| formula | space group | system | theory | result |
|---|---|---|---|---|
| LiCu3AlSbO6 | C2 | - | r2SCAN | total magnetic moment per atom 0.00 μB per atom |
| HoPd2Pb | Fm-3m | (110) surface | r2SCAN | E_vac − EF 3.65 eV |
| HfW7N12 | P-31m | - | r2SCAN | enthalpy of formation -0.71 eV atom⁻¹ |
| Ba2TiSnO6 | Fm-3m | - | r2SCAN | total magnetic moment per atom 0.00 μB per atom |
| lithium borocarbide | P6_3/mmc | start: r²SCAN | G0W0@r2SCAN | smallest direct quasiparticle gap from G0W0 on top of r2SCAN 2.05 eV; r2SCAN-based G0W0 direct–fundamental gap difference 0.34 eV |
| Hf2MnIr | Fm-3m | compare: mixture | LDA | theoretical LDA band gap 0.00 eV |
| LaNdGa2O6 | P2_1/m | - | r2SCAN | enthalpy of formation -2.94 eV atom⁻¹ |
| NbMo2Au2 | I4/mmm | (110) surface | r2SCAN+rVV10 | E_vac − EF 4.57 eV |
| (H3O)SbTe3O12 | R3m | - | r2SCAN | average volume per atom 12.8 Å³/atom |
| NaLiNb2Te4 | C2/m | - | r2SCAN+rVV10 | total magnetic moment per atom 0.00 μB per atom |
| ZnAlSbSe | R3m | - | HSE06+D3 | theoretical band gap 1.02 eV |
| Ba3Sr9Bi4I4Br8 | P4/mmm | (001) surface | r2SCAN | surface formation energy 0.22 J/m^2 |
| Li3La3W2O12 | Ia-3d | - | r2SCAN | mean specific surface energy of the Wulff polyhedron 0.95 J/m^2; fractional area of the dominant set of symmetry-equivalent faces on the Wulff polyhedron 92 %; Wulff shape flatness 1; elongation of the Wulff shape 1; equilibrium crystal shape (ECS) sphericity Ψ 0.92; formation energy ΔEf for a 5 nm crystallite -2.894 eV atom⁻¹ |
| KMgAs | P4/nmm | (001) surface | HSE06, as a correction to r2SCAN+rVV10 | ionization energy I from DFT-HSE06 2.29 eV; E_vac − E_CBM (HSE06, most stable face) 0.27 eV |
| RbAl4Sb3Te2 | P-4m2 | - | r2SCAN+rVV10 | enthalpy of formation -0.50 eV atom⁻¹ |
| Fe7Au | P4/mmm | - | r2SCAN | shear elastic modulus 34 GPa; elastic modulus (E) 96 GPa |